Task: estimate the transition-state theory on PBEsol with r2SCAN+rVV10's prefactor result for an individual Sn atom on the (100) surface of Ir (remark: the same calculation in r2SCAN+rVV10 missed its lab check on barriers).
Answer: surface-diffusion hop rate per path, lowest-barrier direction, 25 °C 0.77 s⁻¹, surface-diffusion hop rate per path, lowest-barrier direction, 100 °C 250 s⁻¹, surface-diffusion hop rate per path, lowest-barrier direction, 250 °C 190000 s⁻¹ and surface-diffusion hop rate per path, lowest-barrier direction, 400 °C 7.3e+06 s⁻¹

Q: What does harmonic transition-state theory on optB88-vdW//rev-vdW-DF2 give for the dissociation of adsorbed Al(CH₃)₂ into adsorbed Al(CH₃) and CH₃ on mixed Al/Co-terminated CoAl(110) precovered with 14.3 aluminum atoms per nm² (simulation cell of 0.91 nm² in the surface plane) (remark: the same calculation in rev-vdW-DF2 missed its lab check on clean surfaces' barriers; no saddle, as the path falls straight to the products)?
A: The log10(k_rev/s⁻¹) at 300 °C, per site at unit coverages is 3.4.

Task: estimate the ωB97M-V/SMD//B3LYP-D4 result for HF-induced indium–oxygen bond cleavage in [In(OH)₃–OSi(OH)₃]⁻ (a molecular model of indium silicate) in aqueous medium (with 3 extra explicit water molecules and 1 M etchant, route where the new group first attaches to the metal) (remark: this method missed its lab check; the change with temperature is unreliable; the metal has fewer neighbors than in many solids, so may react far more easily than its film; the metal may hold too few waters; ωB97M-V's barriers on metals are below measured ones; forms with a further bridge, which can be much lower, were left out).
Answer: maximum Gibbs energy rise from the reactants or any minimum to a later transition state at 80 °C 31.7 kJ/mol and decadic logarithm of the Eyring–Polanyi rate per bond in s⁻¹ at 80 °C with etchant at 1 mol dm⁻³ 8.2

Q: What does r2SCAN on HSE06 geometries give for La_Hf-S_O in m-HfO₂ (charge 0, spin 1/2, on the O site with 3 Hf at a mean 2.08 Å, about C1 symmetry, nucleus: O with 3 Hf at 2.06 to 2.24 Å and 1 S at 2.32 Å, 2.32 Å from the atom with the most spin) (remark: this charge is never the stable one; in a test radical the isotropic part was over 25% off the all-electron value)?
A: The a_iso(¹⁷O) is -70.0 MHz and the uniaxial hyperfine constant b of the oxygen-17 nucleus (A∥ = a + 2b) is -48.2 MHz.

Task: estimate the HSE06+rVV10 on r2SCAN+rVV10 geometries result for one Sr atom on free-standing monolayer 1H-MoSe2 with one Se vacancy in the upper face (remark: the same calculation in r2SCAN+rVV10 missed its lab check).
Answer: adsorption energy at the most stable site, relative to the isolated atom (positive = bound) 4.26 eV, saddle-point energy for passing through, measured from the free-atom limit 2.05 eV, ΔE at the most stable site, relative to an adatom on the defect-free sheet -2.95 eV and ΔE_TS for passing through the sheet (ref. adatom on pristine sheet) 3.35 eV

Task: estimate the r2SCAN+rVV10 on rev-vdW-DF2 geometries result for an ordered monolayer of the phosphonic acid C8H19O3P (R-PO(OH)2 → RPO3H* + ½ H2, R = octyl) on clean Pd(111) (remark: this kind of calculation missed its lab check; r2SCAN+rVV10's magnetism here may be an artefact; at one density or more, without spin, though the layer may be magnetic).
Answer: grafting density giving the lowest per-molecule energy (of 3.81, 4.36 and 5.09) 3.81 molecules/nm²

Task: estimate the rev-vdW-DF2 result for the band of the C-H stretch of CH bonded to two C and two Mo (the higher in wavenumber of 2 such; one mode per cell) at the reacting site after the step aniline → NHPh* + H* (aniline dissociates at a bond to H) on bare Mo(110) (1.1 nm² cell) (remark: such values missed their lab check in r2SCAN+rVV10; the product may have lower forms).
Answer: band position (harmonic approximation) 3045 cm-1

Q: What does rev-vdW-DF2//r2SCAN+rVV10 give for the reaction AlHMe2 → AlMe2* + H* (dissociative adsorption) on clean Al(111) (1.10 nm² slab cell) (remark: r2SCAN+rVV10 missed its lab check on barriers)?
A: The E_a from the adsorbed state is 0.65 eV, the TS energy vs. separated reactants is -0.46 eV and the barrier for the reverse reaction is 0.05 eV.

Task: estimate the harmonic transition-state theory on RPBE//rev-vdW-DF2 result for the step Si₃H₈* + F* -> SiH₃SiH₂SiH₂* + HF* on Si-terminated tetragonal MoSi₂(112) at 14.5 F per nm² precoverage (simulation cell of 1.24 nm² in the surface plane) (remark: the surface itself rearranges; an adsorbed state may be short-lived; the layer rearranges into a higher form than its reference, and a lower one may exist; the layer has a lower arrangement that the search missed; the barrier may be far too high, as the path may not begin at the reactant's lowest pose; may include a further rebuilding of the surface).
Answer: log10(k_rev/s⁻¹) at 300 °C, per site at unit coverages -5.2

Q: What does rev-vdW-DF2 give for the band of the antisymmetric C-H stretch of CH2 bonded to C and Zn (mixed with the antisymmetric C-H stretch of CH3 bonded to C; one mode per cell) at the reacting site after the step O-SiMe3* + ZnEt2 → O-ZnEt* + SiMe3Et (earlier: SiMe3(NMe2) binds at O-H and loses NMe2 as HNMe2) on hydroxylated α-Al2O3(0001), with 15.3 bridging OH per nm² (1.4 nm² cell) (remark: the product may have lower forms)?
A: The mean bond length ⟨r⟩ of the stretching bonds is 1.104 Å.

Task: estimate the rev-vdW-DF2 result for the elementary step *O₂ → 2 *O on Rh(211) in the presence of 1.7 adsorbed EtCp per nm² (simulation cell of 1.78 nm² in the surface plane) (remark: this method missed its lab check on clean surfaces' barriers).
Answer: reverse barrier height, E_b,rev, from products at infinite separation on the surface 2.80 eV

Task: estimate the HSE06 ΔSCF on r2SCAN geometries result for S_As-V_In in CuAu-I ordered InGaAs₂ (space group P4̄m2) (In and Ga in alternate (001) planes (the real alloy is mostly random), charge -2, atom: In with 1 S at 2.58 Å and 3 As at 2.63 to 2.64 Å, 2.6 Å from the defect) (remark: such values missed their lab check, which had only other elements; one k-point can split like atoms by about 0.3 eV).
Answer: ΔE_B(In 3d) relative to the perfect crystal -0.07 eV

Task: estimate the HSE06 on r2SCAN geometries result for an O vacancy (charge +1) in amorphous In-Ga-Zn oxide (In:Ga:Zn = 10:1:1) (remark: not checked against measurements; a learned potential made the glass; such forms are almost never the stable ones; most sites may ionize in a larger cell; some sites ionize in HSE06).
Answer: total In, Ga and H hyperfine broadening of the ESR signal (1σ), average of 11 sites 261.9 mT, square root of the second central moment of the full In, Ga and H EPR hyperfine pattern, minimum over 11 sites 44.7 mT, second-moment width √M_2 of the whole EPR spectrum from In, Ga and H hyperfine couplings (highest of 11 sites) 495.8 mT and spread in overall ESR rms width from combined In, Ga and H hfs (1σ over 11 sites) 157.4 mT

Q: What does LAK on r2SCAN geometries give for an In atom (bonded to 6 O at 2.11 to 2.42 Å) in amorphous In-Ga-Zn oxide (In:Ga:Zn = 3:2:1) (defect-free, quenched sample 7) (remark: such values missed their lab check, which had only other elements; a learned potential made the glass)?
A: The nuclear quadrupole interaction constant C_Q(¹¹⁵In) is -104 MHz.

Task: estimate the CCSD(T)//ωB97X-D3(BJ) result for the gas-phase dissociative ionization e⁻ + Sc(NMe2)2(OH) → Sc(NMe2)2⁺ + OH + 2 e⁻ (remark: not checked against measurements).
Answer: thermodynamic threshold (T = 0 K) 11.03 eV

Task: estimate the r2SCAN+rVV10 result for the ligand transfer F* + Htfac → tfac* + HF (tfac = trifluoroacetylacetonate), which hands tfac to a top Li atom (originally bonded to 5 F) on (100)-oriented LiF surface (lateral cell area of 1.18 nm²) (remark: the ligand ends on another atom).
Answer: O-Li separation in the product between the intended bonding partners 3.04 Å